Computed values

## AgInSe2 (space group Pm), Pm order with 67% unlike pairs
OFR2 results
remark: doubtful: it includes the strain energy of another functional's geometry
energy relative to the R3m order: -61.78 meV/atom

## Y4BSeS2 (space group Imma), ordering with Imma symmetry, 62% of pairs unlike
HISS results
theoretical band gap: 0.0 eV

## HfZrCu2Ga2 (space group P-6m2), ordering with P-6m2 symmetry, 25% of pairs unlike
DFT (PBEsol) results
energy of formation: -0.5 eV/atom

## SrAl2ZrO6 (space group R32)
LAK results
energy of formation: -3.3 eV/atom

## Nb2Sn3Pb (space group Fdd2)
PET-MAD-S 1.6 (machine-learned potential) results
volume: 23 Å³/atom

## Ba2Ge2AsP3 (space group C2)
DFT (PBEsol) results
theoretical smallest direct gap: 0.516 eV

## NaInS2 (space group I-42d)
hybrid DFT (HSE06) results
theoretical band gap: 3.1 eV
measured: NaInS2 (R-3m): band gap 2.3 eV

## C2H12F6N6Ti (space group C2/m), at 4 GPa
r2SCAN+D3(BJ) results
remark: without LO-TO splitting
top optical phonon: 3603 cm-1

## GeBiSbTe4, free-standing 2D crystal, in-plane εxx = εyy = +1.2%
SCAN results
remark: doubtful
ionization energy: 5.4 eV

## C14 TaCo2 (space group P63/mmc), biaxially strained by -1% in the (0001) plane
DFT (r2SCAN) results
strain normal to the (0001) plane: 0.750 %

## ZrMo3S8 (space group Imm2), +1% biaxial strain in the (010) plane
GFN1-xTB (tight binding) results
remark: doubtful: it relaxed to a cell whose proportions differ from the given one's by over 8%
volume: 19 Å³/atom

## SnAsO4F (space group C2/m)
SevenNet-0 (machine-learned potential) results
volume: 15 Å³/atom